Calculated properties

1. CaRhO₃ (P2₁/m): DFT (r2SCAN) total magnetic moment per atom 0.20 μ_B/atom
2. C₆H₂NF₅ (Cc): r²SCAN+rVV10 number of 2p electrons per fluorine atom in filled states 5.2, centroid of the occupied F 2p PDOS (E_VBM = 0) -6.86 eV
3. LaAuZnGa2 (I-4m2): DFT (r2SCAN) average net Bader charge per La atom 1.54 e, average net Bader charge per Au atom -1.09 e, average net Bader charge per Zn atom -0.04 e, average net Bader charge per Ga atom -0.20 e
4. orthorhombic KAlO₂: hybrid DFT (HSE06) calculated energy band gap 5.87 eV
5. Zn₂VWO₆ (P2₁/c): r²SCAN+U number of 3d electrons per zinc atom in filled states 9.9, centroid of the occupied Zn 3d PDOS (E_VBM = 0) -6.29 eV, number of 3d electrons per vanadium atom in filled states 3.1, centroid of the occupied V 3d PDOS (E_VBM = 0) -2.32 eV, number of 5d electrons per tungsten atom in filled states 3.2, centroid of the occupied W 5d PDOS (E_VBM = 0) -5.25 eV
6. SrEuCu2Sn4 (Amm2): DFT (r2SCAN) unscreened plasma frequency 3.61 eV, rms electron group velocity at E_F 5.68 ×10⁵ m/s, product of electrical resistivity ρ and carrier mean free path λ 23.5 ×10⁻¹⁶ Ω m², minimum plasma frequency 2.08 eV, maximum plasma frequency 4.18 eV, ρ_0λ along the best axis 18.2 ×10⁻¹⁶ Ω m²
7. C₁₁H₁₄OS (P1̄): r²SCAN+rVV10 number of 2p electrons per carbon atom in filled states 2.9, centroid of the occupied C 2p PDOS (E_VBM = 0) -5.33 eV, number of 1s electrons per hydrogen atom in filled states 0.7, centroid of the occupied H 1s PDOS (E_VBM = 0) -5.77 eV, number of 2p electrons per oxygen atom in filled states 4.6, centroid of the occupied O 2p PDOS (E_VBM = 0) -4.07 eV
8. BaMnV2O8 (P-3): r²SCAN+U electron effective mass in the ab plane 9.2 mₑ